First-principles data

Si substituting for Al at the (211) twin boundary in θ-CuAl2, 1.36 solute atoms per nm²
functional: GGA-PBEsol
remark: not checked against measurements; may include another fault beside the boundary
segregation energy relative to the equivalent site in bulk CuAl2 (negative if bound), most stable site: -0.08 eV